Calculated properties

Boltzmann equation in r2SCAN+U, with V's mass set to 24.3 gives Mg2VO3 (magnesium vanadium oxide) in No. 139 (temperature: 300, mass of: V, mass: 24.3) (remark: without scattering by spins) a r2SCAN+U phonon thermal conductivity in the b direction at room temperature from the Boltzmann transport equation with one element's atomic mass changed of 41.94 W/(m K) and a lattice thermal conductivity along the c axis at room temperature (BTE, r2SCAN+U, one element's mass altered) of 27.68 W/(m K). Boltzmann equation in r2SCAN+U, with Mg's mass set to 200 gives MgMo2O4 (magnesium molybdenum oxide) in No. 227 (temperature: 300, mass of: Mg, mass: 200.0) (remark: without scattering by spins) a r2SCAN+U phonon thermal conductivity in the b direction at room temperature from the Boltzmann transport equation with one element's atomic mass changed of 19.87 W/(m K) and a lattice thermal conductivity along the c axis at room temperature (BTE, r2SCAN+U, one element's mass altered) of 19.87 W/(m K). Boltzmann equation in r2SCAN+U, with Sr's mass set to 137.3 gives WNiSrBaO6 in No. 216 (temperature: 300, mass of: Sr, mass: 137.3) (remark: without scattering by spins) a r2SCAN+U phonon thermal conductivity in the b direction at room temperature from the Boltzmann transport equation with one element's atomic mass changed of 1.95 W/(m K) and a lattice thermal conductivity along the c axis at room temperature (BTE, r2SCAN+U, one element's mass altered) of 1.95 W/(m K). Boltzmann equation in r2SCAN+U, with Ni's mass set to 180 gives nickel ferrite (NiFe2O4) in No. 91 (temperature: 300, mass of: Ni, mass: 180.0) (remark: without scattering by spins) a r2SCAN+U phonon thermal conductivity in the b direction at room temperature from the Boltzmann transport equation with one element's atomic mass changed of 17.08 W/(m K) and a lattice thermal conductivity along the c axis at room temperature (BTE, r2SCAN+U, one element's mass altered) of 17.97 W/(m K). Boltzmann equation in r2SCAN+U, with V's mass set to 24.3 predicts that VO in Pmmn (temperature: 300, grain: 20, mass of: V, mass: 24.3) (remark: without scattering by spins) has a r2SCAN+U phonon thermal conductivity in the b direction at room temperature from the Boltzmann transport equation with one element's atomic mass changed of 103.80 W/(m K), a lattice thermal conductivity along the c axis at room temperature (BTE, r2SCAN+U, one element's mass altered) of 92.72 W/(m K) and a κ_l,avg (grain size 20 nm, T = 300 K, BTE/r2SCAN+U, mass of one species changed) of 30.46 W/(m K). Boltzmann equation in r2SCAN+U, with Ba's mass set to 55 predicts that 9R-barium manganite (temperature: 300, mass of: Ba, mass: 55.0) (remark: without scattering by spins) has a r2SCAN+U phonon thermal conductivity in the b direction at room temperature from the Boltzmann transport equation with one element's atomic mass changed of 7.47 W/(m K) and a lattice thermal conductivity along the c axis at room temperature (BTE, r2SCAN+U, one element's mass altered) of 8.58 W/(m K). Boltzmann equation in r2SCAN+U, with Mn's mass set to 120 gives LiNiMnO4 (lithium nickel manganese oxide) in No. 74 (temperature: 300, grain: 20, mass of: Mn, mass: 120.0) (remark: without scattering by spins) a r2SCAN+U phonon thermal conductivity in the b direction at room temperature from the Boltzmann transport equation with one element's atomic mass changed of 25.50 W/(m K), a lattice thermal conductivity along the c axis at room temperature (BTE, r2SCAN+U, one element's mass altered) of 15.85 W/(m K) and a κ_l,avg (grain size 20 nm, T = 300 K, BTE/r2SCAN+U, mass of one species changed) of 5.92 W/(m K).